We ran DFT-r2SCAN on an O atom (bonded to 1 In and 2 Ga; 2.95 Å from the defect) at interstitial H (charge +1; as a hydroxyl; nearest metals Ga at 2.5 Å, In at 2.5 Å, In at 2.6 Å, Ga at 2.7 Å and In at 2.8 Å) in amorphous multicomponent oxide with In, Ga and Zn cations in a mole ratio of 4:2:3 (remark: not checked against measurements; a learned potential made the glass; without the cell's charged background, about 0.2 eV higher per unit of positive charge; with the core hole its sign may differ) and found that its initial-state O 1s core-level shift (CLS) from the mean O binding energy in the defect-free film is 0.09 eV and its initial-state chemical shift of the O 1s XPS binding energy from the same atom's defect-free value is 0.05 eV.
We ran HISS on interstitial Ir in 4H-SiC [P63mc] (net spin 1 μB at charge 0 and 0 μB at charge -1) (remark: such values missed their lab check) and found that its ΔE_rel at q = 0, initial geometry q = -1 is 0.66 eV, its Huang–Rhys factor for lattice relaxation after the charge-state change -1 → 0, evaluated in charge state 0 is 22, its effective phonon energy ħΩ in charge state 0, along the 0/-1 configuration coordinate is 28 meV, its ΔE_rel at q = -1, initial geometry q = 0 is 0.67 eV, its Huang–Rhys factor for lattice relaxation after the charge-state change 0 → -1, evaluated in charge state -1 is 24 and its effective phonon energy ħΩ in charge state -1, along the 0/-1 configuration coordinate is 25 meV.
We ran scalar-relativistic CCSD(T) on a neutral F atom interacting with a neutral Sb atom in vacuum (lowest-lying state found, central collision (b = 0), energy in the centre-of-mass frame) (remark: not checked against measurements) and found that its closest-approach distance at 1 eV is 1.486 angstrom, its closest-approach distance at 3 eV is 1.436 angstrom, its closest-approach distance at 10 eV is 1.323 angstrom, its closest-approach distance at 30 eV is 1.164 angstrom, its closest-approach distance at 100 eV is 0.943 angstrom and its closest-approach distance at 300 eV is 0.705 angstrom.
We ran harmonic transition-state theory on r2SCAN+rVV10//rev-vdW-DF2 on the cleavage of adsorbed SiH2N(C(CH3)(NCH3))(CH3) into surface-bound N,N'-dimethylacetamidinate and SiH2 on the nickel-terminated (100) face of delta-Ni2Si (axes chosen so that b < a < c) (Me-amd: N,N'-dimethylacetamidinate) (remark: the same calculation in rev-vdW-DF2 missed its lab check on barriers; no saddle was found on the path) and found that its base-10 logarithm of the forward reaction rate constant in s⁻¹ at 200 °C is 7.6, its base-10 logarithm of the forward reaction rate constant in s⁻¹ at 300 °C is 8.8, its base-10 logarithm of the forward reaction rate constant in s⁻¹ at 400 °C is 9.7 and its log10 of the reverse rate constant in s⁻¹ at 300 °C, per site at unit coverages is 10.7.
We ran DFT-r2SCAN on an O atom (bonded to 2 Ga and 1 Zn; 3.11 Å from the defect) at interstitial H (charge -1; as H on metal; nearest metals In at 1.8 Å, Zn at 2.0 Å, In at 2.8 Å, Ga at 2.9 Å and Zn at 3.2 Å) in amorphous In-Ga-Zn oxide (In:Ga:Zn = 1:3:2) (remark: not checked against measurements; a learned potential made the glass; usually not the lowest form at this charge; without the cell's charged background, about 0.2 eV higher per unit of positive charge; with the core hole its sign may differ) and found that its initial-state O 1s core-level shift (CLS) from the mean O binding energy in the defect-free film is -0.33 eV and its initial-state chemical shift of the O 1s XPS binding energy from the same atom's defect-free value is -0.05 eV.
We ran rev-vdW-DF2 on the surface reaction CH2CHCHC_ads → CHCHCHC_ads + H_ads on single-crystal Ru(10-11) (remark: not checked against measurements) and found that its reaction energy with each species adsorbed separately is -0.44 eV.
When the gas-phase electron-impact dissociative ionization e + AlH2(OSiH3) → AlH2⁺ + SiH3O + 2e is calculated with CCSD(T)//ωB97X-D3(BJ) (remark: not checked against measurements), the thermodynamic threshold (T = 0 K) is 13.02 eV.
When Ge substituting for Si at the I3-type (T2) stacking fault on the (0001) plane of silicon [P6_3/mmc, #194] (net charge 0 e) is calculated with r2SCAN (VASP) (remark: not checked against measurements; no larger than its uncertainty), the Δγ per 1% of sites (dilute random solution estimate) is 0.1 mJ/m².